First-principles data

## ScInAl2N4 [Cm]
TASK results
me*: 0.67 m0

## SnAsSe [#52]
rVV10 results
remark: doubtful
me*: 0.30 m0

## Mg2Zn4SSe2Te3 [#6]
r2SCAN+D4 results
me*: 0.17 m0

## Cs2ZrBrCl5 [#8]
rMGGAC results
remark: doubtful
me*: 2.96 m0